Simulation summary

ZrNbMoRu in F-43m | DFT-r2SCAN | total EPC strength λ: 0.668 | electron mean free path at 300 K: 5.833 nm
Rb3KS2 in P-4m2 | DFT-PBEsol (remark: without LO-TO splitting) | ω_max(Γ): 181 cm-1
silver plumbite (Ag₂PbO₂) in C2/c, biaxially strained by +1.2% in the (010) plane | DFT-r2SCAN | strain-induced change in total energy: 1.393 meV/atom | average of the two in-plane principal stresses (tension taken as positive): 1.048 GPa
GaAl₂BN₄ in I4̄2m, biaxially strained by -2% in the (001) plane | PET-OMAD-S (machine-learned potential) | average volume per atom: 9.2 Å^3/atom
Mg₂Cd₃HgSe₆ in P3m1 | AM05 | harmonic mean of the directional hole effective masses: 0.200 m₀
Cs2TiSe3 in Cmcm, -1% biaxial strain in the (010) plane | DFT-HSE06 (remark: without LO-TO splitting) | ω_max(Γ): 359 cm-1
Sc₂BiO₂ in I4/mmm, at the lattice parameters of Y₂BiO₂ | DFT-HSE06 | theoretical bandgap: 0.00 eV
La₃As₂O in Immm | SevenNet-0 (machine-learned potential) | wavenumber of the lowest-lying optical phonon at the Brillouin zone centre (negative if imaginary): -132.8 cm-1
Hg₄S₃Se in P3m1 | DFT-PBEsol (remark: doubtful: two programs disagree under PBEsol) | κ_lat ⊥ c at 300 K: 0.979 W/(m·K) | c-axis lattice thermal conductivity at 300 K: 0.731 W/(m·K)
Tl₂PdHgBr₆ in C2/m | DFT-PBEsol (remark: doubtful: two programs disagree under PBEsol) | harmonic mean of the directional hole effective masses: 0.977 m₀
V3Mo5 in P4/mmm, -1% biaxial strain in the (001) plane | DFT-r2SCAN | lattice strain perpendicular to the (001) planes: 0.714 %
Sr₂YAgS₄ in P2/m | DFT-PBEsol | harmonic mean of the directional hole effective masses: 0.542 m₀ | isotropic shear modulus μ (Hill approximation): 28.64 GPa | aggregate Young's modulus Y (VRH): 74.83 GPa | Poisson's ratio νH in the Hill approximation: 0.306 | aggregate compressional wave velocity VP: 4.804 km/s